Computed values

[derived from AMSET without the carriers' screening of phonons (r2SCAN's bands fitted to HSE06's, with spin-orbit coupling), and from the phonons' Boltzmann equation (r2SCAN)] monoclinic Cu2ZnSiTeSe3 (No. 8): dimensionless figure of merit at 600 K, optimised over electron concentration, with the phonon thermal conductivity scaled from 300 K = 0.223
[derived from AMSET without the carriers' screening of phonons (r2SCAN's bands fitted to HSE06's, with spin-orbit coupling), and from the phonons' Boltzmann equation (r2SCAN+rVV10)] tetragonal AgCd2AlSe4 (No. 121): dimensionless figure of merit at 600 K, optimised over electron concentration, with the phonon thermal conductivity scaled from 300 K = 0.281
[derived from AMSET without the carriers' screening of phonons (r2SCAN's bands fitted to HSE06's, with spin-orbit coupling), and from the phonons' Boltzmann equation (r2SCAN+rVV10)] tetragonal AgMg2AlSe4 (No. 121): dimensionless figure of merit at 600 K, optimised over electron concentration, with the phonon thermal conductivity scaled from 300 K = 0.181
[derived from AMSET without the carriers' screening of phonons (r2SCAN's bands fitted to HSE06's, with spin-orbit coupling), and from the phonons' Boltzmann equation (r2SCAN)] CaZn2As2 (P-3m1): dimensionless figure of merit at 600 K, optimised over electron concentration, with the phonon thermal conductivity scaled from 300 K = 0.5459
[derived from AMSET without the carriers' screening of phonons (r2SCAN's bands fitted to HSE06's, with spin-orbit coupling), and from the phonons' Boltzmann equation (r2SCAN)] tetragonal Ag2BeGeO4 (No. 82): dimensionless figure of merit at 600 K, optimised over electron concentration, with the phonon thermal conductivity scaled from 300 K = 0.142
[derived from AMSET without the carriers' screening of phonons (r2SCAN's bands fitted to HSE06's, with spin-orbit coupling), and from the phonons' Boltzmann equation (r2SCAN)] Cu2CdSiS4 (Pmn21): dimensionless figure of merit at 600 K, optimised over electron concentration, with the phonon thermal conductivity scaled from 300 K = 0.139
[derived from AMSET without the carriers' screening of phonons (r2SCAN's bands fitted to HSE06's, with spin-orbit coupling), and from the phonons' Boltzmann equation (r2SCAN)] Cd2TeSe (R3m): dimensionless figure of merit at 600 K, optimised over electron concentration, with the phonon thermal conductivity scaled from 300 K = 0.122
[derived from AMSET without the carriers' screening of phonons (r2SCAN's bands fitted to HSE06's, with spin-orbit coupling), and from the phonons' Boltzmann equation (r2SCAN+rVV10)] MgZn4S5 (P3m1): dimensionless figure of merit at 600 K, optimised over electron concentration, with the phonon thermal conductivity scaled from 300 K = 0.0175
[derived from AMSET without the carriers' screening of phonons (r2SCAN's bands fitted to HSE06's, with spin-orbit coupling), and from the phonons' Boltzmann equation (r2SCAN)] rhombohedral Sc3InSe6 (No. 146): dimensionless figure of merit at 600 K, optimised over electron concentration, with the phonon thermal conductivity scaled from 300 K = 0.535
[derived from AMSET without the carriers' screening of phonons (r2SCAN's bands fitted to HSE06's, with spin-orbit coupling), and from the phonons' Boltzmann equation (r2SCAN+rVV10)] monoclinic Ag2In2SeS3 (No. 5): dimensionless figure of merit at 600 K, optimised over electron concentration, with the phonon thermal conductivity scaled from 300 K = 0.65
[derived from AMSET without the carriers' screening of phonons (r2SCAN's bands fitted to HSE06's, with spin-orbit coupling), and from the phonons' Boltzmann equation (r2SCAN+rVV10)] zinc-blende AlP (F-43m): dimensionless figure of merit at 600 K, optimised over electron concentration, with the phonon thermal conductivity scaled from 300 K = 0.0262
[derived from AMSET without the carriers' screening of phonons (r2SCAN's bands fitted to HSE06's, with spin-orbit coupling), and from the phonons' Boltzmann equation (r2SCAN+rVV10)] hexagonal aluminum monoselenide (AlSe) (No. 194): dimensionless figure of merit at 600 K, optimised over electron concentration, with the phonon thermal conductivity scaled from 300 K = 0.1
[derived from AMSET without the carriers' screening of phonons (r2SCAN's bands fitted to HSE06's, with spin-orbit coupling), and from the phonons' Boltzmann equation (r2SCAN)] tetragonal BiGa2S4 (No. 126): dimensionless figure of merit at 600 K, optimised over electron concentration, with the phonon thermal conductivity scaled from 300 K = 0.029
[derived from AMSET without the carriers' screening of phonons (r2SCAN's bands fitted to HSE06's, with spin-orbit coupling), and from the phonons' Boltzmann equation (r2SCAN+D4)] AuSbS (Pca21): dimensionless figure of merit at 600 K, optimised over electron concentration, with the phonon thermal conductivity scaled from 300 K = 0.544
[derived from AMSET without the carriers' screening of phonons (r2SCAN's bands fitted to HSE06's, with spin-orbit coupling), and from the phonons' Boltzmann equation (r2SCAN+rVV10)] ScInS3 (Cmc21): dimensionless figure of merit at 600 K, optimised over electron concentration, with the phonon thermal conductivity scaled from 300 K = 0.23
[derived from AMSET without the carriers' screening of phonons (r2SCAN's bands fitted to HSE06's, with spin-orbit coupling), and from the phonons' Boltzmann equation (r2SCAN)] MgGeP2 (I-42d): dimensionless figure of merit at 600 K, optimised over electron concentration, with the phonon thermal conductivity scaled from 300 K = 0.139